{"formula": "NiSi", "sg": "Pnma", "case": "Na on Si's site", "xc": "r2SCAN", "Bader charge of Na [e]": 0.75, "magnetic moment of Na [μB]": 0.0, "relaxation volume [Å³]": 5.8, "shortest Na-Ni distance [Å]": 2.46, "shortest Na-Si distance [Å]": 2.76}
{"formula": "a-HfO2 with a surface OH coverage of 6.7 per nm²", "case": "tetrakis(dimethylamido)hafnium adsorbed on a full inhibitor layer of chlorotrimethylsilane (bound by SiMe3Cl + H* → SiC3H9* + HCl; 2.5 per nm²), in-plane cell area 1.19 nm²", "xc": "transition-state theory on rev-vdW-DF2//r2SCAN+rVV10", "remark": "not checked against measurements; one patch of a glass that a learned potential made; with estimated vibrations", "log10 of the rate constant of molecular desorption in s⁻¹ (150 °C)": 11.7}
{"formula": "gas-phase reaction Mo(O)Et4 → Mo(O)HEt3 + C2H4", "xc": "transition-state theory on PBE0-D3(BJ)//ωB97M-V", "remark": "not checked against measurements", "log10 of the high-pressure rate constant in s⁻¹ (200 °C)": 1.2, "log10 of the high-pressure rate constant in s⁻¹ (300 °C)": 3.2, "log10 of the high-pressure rate constant in s⁻¹ (400 °C)": 4.6}
{"formula": "4H-SiC", "sg": "P63mc", "case": "F on C's site, on the quasi-cubic site of C, net spin 1 μB at charge +2 and 0 μB at charge +1", "xc": "HISS", "remark": "one charge is never the lowest (negative U); such values missed their lab check", "vertical emission energy if radiative (electron capture at charge +2) [eV]": 1.53, "vertical photoionization energy (electron release from charge +1) [eV]": 3.51, "vertical emission energy if radiative (hole capture at charge +1) [eV]": 0.17, "vertical photoionization energy (hole release from charge +2) [eV]": 2.16}